Sr$_7$Sb$_3$O$_2$ (I4/mmm); r²SCAN+rVV10; absorption cross section per particle volume (C$_{abs}$/V) for a small sphere immersed in water, 400 to 700 nm: 4.1 μm²/μm³; absorption cross section per particle volume (C$_{abs}$/V) for a small sphere immersed in water, 700 to 1350 nm: 10 μm²/μm³